First-principles data

## bismuth iodide (BiI3) (P-3), +1.2% biaxial strain in the (0001) plane
PBE+D3(BJ) results
ΔE vs. the undeformed cell: 0.967 meV/atom
mean in-plane stress (negative in compression): 0.284 GPa

## ordered Ba0.5Sr0.5TiO3 (P4mm), +0.8% biaxial strain in the (001) plane
PET-MAD-S 1.6+D3(BJ) (machine-learned potential) results
ΔE vs. the undeformed cell: 1.599 meV/atom
mean in-plane stress (negative in compression): 2.572 GPa

## cubic PbHfO3 (Pm-3m), started as Pm-3m
DFT (PBEsol) results
enthalpy of formation: -2.60 eV per atom

## SnGeTe2 (R-3m)
DFT (PBEsol) results
a-axis lattice constant: 4.305 Å
lattice constant c: 21.19 Å
density ρ: 6.542 g/cm^3
mean nearest-neighbour (NN) spacing: 3.013 Å
min. Ge–1NN distance: 2.975 Å
longest Ge–X distance (X = first-shell neighbor): 2.975 Å

## CsInS2 (I4/mcm)
WC results
calculated band gap: 2.10 eV

## ordered In0.5Al0.5P0.75Sb0.25 (Pm)
DFT (PBEsol) results
remark: without LO-TO splitting
highest optical phonon frequency at Γ: 373 cm⁻¹

## W2NCl8 (P-1), +2% biaxial strain in the (001) plane, other dimensions held
rev-vdW-DF2 results
ΔE vs. the undeformed cell: 0.817 meV/atom
mean in-plane stress (negative in compression): 0.449 GPa

## titanium mononitride (TiN)
DFT (PBE) results
bulk modulus B: 277 GPa
measured: bulk modulus = 318 GPa (rock-salt)